When a neutral selenium vacancy (V_Se) (next to 1 Cd and 3 Zn) in MgCdZn6Se8 (P-4m2) (supercell size: 32 atoms, reference: pure elements) is calculated with vdW-DF2 (remark: doubtful: it includes the strain energy of another functional's geometry), the E_f is 2.33 eV.

When a neutral As interstitial in In2Ga5PAs6 (R3m) (42-atom cell, from the pure elements) is calculated with SevenNet-0 (machine-learned potential), the E_f is 1.82 eV.

When neutral carbon in an interstitial position (C_i) in ordered ScSe0.5S0.5 (R3m) (supercell size: 52 atoms, reference: pure elements) is calculated with PET-MAD-S 1.6 (machine-learned potential), the E_f is 2.92 eV.

When a neutral platinum vacancy (V_Pt) (site 2 of 3) in SnPt3Se8 (P2/m) (supercell size: 24 atoms, reference: pure elements) is calculated with HSE06+D3(BJ) (remark: doubtful: it includes the strain energy of another functional's geometry), the E_f is 4.17 eV.

We ran MS0 on a neutral H vacancy in CaH2O2 (P-3m1) (45-atom cell, from the pure elements) (remark: doubtful: it includes the strain energy of another functional's geometry) and found that its E_f is 2.57 eV.

We ran r²SCAN+SOC on a neutral Pd-on-Cu antisite in Pd5CuAs (P4/mmm) (28-atom cell, from the pure elements) (remark: doubtful: it includes the strain energy of another functional's geometry) and found that its E_f is 0.16 eV.

When a neutral Ge-on-Se antisite (site 1 of 4) in KLaGeSe4 (P21) (28-atom cell, from the pure elements) is calculated with AM05 (remark: doubtful: it includes the strain energy of another functional's geometry), the E_f is 3.11 eV.

When neutral antisite cobalt on the aluminum sublattice (Co_Al) in FeCoNiAl (F-43m) (supercell size: 32 atoms, reference: pure elements) is calculated with r2SCAN, the E_f is 1.45 eV.